DFT-LDA gives the (010) surface of Pt4CuSn [C2/m] (9.4 Å film) (remark: doubtful: it includes the strain energy of another functional's geometry) a surface energy of 2.5 J/m².

r2SCAN+D3(BJ)-ATM gives the (110) surface of Mg3Sc4Rh [P4/mmm] (6.9 Å film) (remark: doubtful: it includes the strain energy of another functional's geometry) a surface energy of 1.3 J/m².

hybrid DFT (HSE06) predicts that the (100) face of ruthenium oxide RuO₂ [C2/m, No. 12] (6.9-Å-thick slab) (remark: doubtful: it includes the strain energy of another functional's geometry) has a surface energy of 1.2 J/m².

DFT (PBEsol) gives the (11-20) surface of Pb4SnSe4Te [R-3m] (6.5 Å film) a surface energy of 0.5 J/m².

LAK gives the (110) face of lithium aluminum oxide LiAlO₂ [I4₁/amd, No. 141] (6.9-Å-thick slab) (remark: doubtful: it includes the strain energy of another functional's geometry) a surface energy of 2.2 J/m².

DFT (r2SCAN) predicts that the (110) face of tantalum vanadium carbide Ta₃V₂C₅ [I4/mmm, No. 139] (8.7-Å-thick slab) has a surface energy of 1.5 J/m².

hybrid DFT (HSE06) predicts that AgPSe(100) [Pnma, No. 62] (6.1-Å-thick slab) (remark: doubtful: it includes the strain energy of another functional's geometry) has a surface energy of 0.1 J/m².

DFT-LDA gives the (010) surface of Mn2Ag2AlS6 [C2/m] (5.1 Å film) (remark: doubtful: it includes the strain energy of another functional's geometry) a surface energy of 0.8 J/m².

DFT (PBEsol) predicts that the (11-20) surface of corundum-type Ti2O3 [R-3c] (5.0 Å film) has a surface energy of 1.4 J/m².

DFT (PBEsol) gives the (100) face of cesium vanadium fluoride Cs₂VF₄ [I4/mmm, No. 139] (10.6-Å-thick slab) (remark: not the ground state) a surface energy of 0.4 J/m².

PET-OMat-S (machine-learned potential) gives the (110) surface of Hf2MnRh [P4/mmm] (8.9 Å film) a surface energy of 2.0 J/m².

optPBE-vdW predicts that intermetallic Au₂Cu₃In(10-10) [P-62m, No. 189] (8.5-Å-thick slab) (remark: doubtful: it includes the strain energy of another functional's geometry) has a surface energy of 1.0 J/m².

r2SCAN+D3(BJ) gives intermetallic Ti₅RhPd₄(110) [P4/mmm, No. 123] (8.0-Å-thick slab) a surface energy of 2.4 J/m².

PET-OMAD-S (machine-learned potential) gives intermetallic Mg₂RhAu(110) [Fm-3m, No. 225] (4.5-Å-thick slab) a surface energy of 1.1 J/m².

hybrid DFT (HSE06) predicts that the (001) face of ytterbium nickel phosphide YbNi₄P₂ [P4₂/mnm, No. 136] (7.1-Å-thick slab) (remark: doubtful: it includes the strain energy of another functional's geometry) has a surface energy of 1.8 J/m².

r2SCAN+D4 predicts that the (111) surface of Cs2CeCl6 [Fm-3m] (18.3 Å film) has a surface energy of 0.1 J/m².